Compound, Space group, System, Method, Remark, Result
ordered CaZn2Ge0.5Si1.5, "C222, no. 21", "In incorporated on the Si sublattice (InSi) (5-fold site), 1 in every 9 substituted", LDA, -, mean density of states in a window of roughly ±0.4 eV centred on EF 0.214 states/eV per atom
ordered Rb0.5K0.5C (010) surface, "Pnma, no. 62", 14.3 Å thin film, HSE06, -, calculated direct band gap 3.605 eV
CV2, "P-3m1, no. 164", "In incorporated on the vanadium sublattice (In(V)), 1 in every 18 substituted", rev-vdW-DF2, doubtful: it includes the strain energy of another functional's geometry, substitution energy E_sub 3.31 eV
Zr2S, "P63/mmc, no. 194", "Sn incorporated on the Zr sublattice (SnZr), 1 in every 16 substituted", r2SCAN+SOC, -, substitution energy E_sub 1.12 eV
NbTe2, "P63/mmc, no. 194", "two-dimensional (2D) nanosheet, 3 monolayers", r²SCAN, -, mean density of states in a window of roughly ±0.2 eV centred on EF 0.667 states/eV per atom
VOF (100) surface, "Pnma, no. 62", 10.5 Å thin film, r²SCAN, -, largest local spin magnetic moment μ_spin 1.721 μB
ordered Sr4.5Ca0.5Si3, "C2/m, no. 12", "Ba incorporated on the Sr sublattice (BaSr) (4-fold site), 1 in every 18 substituted", vdW-DF, doubtful: it includes the strain energy of another functional's geometry, substitution energy E_sub 0.30 eV
CuBO2 (110) surface, "I-42d, no. 122", 15.2 Å thin film, r2SCAN+D3(BJ)-ATM, -, E_vac − E_CBM 3.46 eV
LaScGa2, "P4/mmm, no. 123", -, LDA, -, ΔEf -0.62 eV atom⁻¹
CaYAuAg, "F-43m, no. 216", -, r²SCAN, -, mean density of states in a window of roughly ±0.4 eV centred on EF 0.634 states/eV per atom
WAgCu, -, "(100) surface slab, approx. thickness 11 Å, Au instead of the outermost Ag", BEEF-vdW, -, mean density of states in a window of roughly ±0.2 eV centred on EF 0.624 states/eV per atom
CrMnFeNi5, Immm, -, PET-OMat-S (machine-learned potential), -, polycrystalline transverse sound velocity 3.307 km/s; θD^el 487.9 K
V11Cr, Cmmm, "(010) surface, 18.8 Å film", LDA, doubtful: it includes the strain energy of another functional's geometry, surface formation energy 2.81 J/m^2
GeS2, "P42/nmc, no. 137", "Te incorporated on the S sublattice (TeS), 1 in every 16 substituted", LDA+SOC, doubtful: it includes the strain energy of another functional's geometry, substitution energy E_sub 0.97 eV
IrRhGe4 (110) surface, "I41/amd, no. 141", 8.3 Å thin film, r2SCAN+SOC, -, vacuum work function 4.72 eV
In4AsSb3, C2/m, "(010) surface, 4.2 Å film", PBEsol, -, vacuum work function 4.61 eV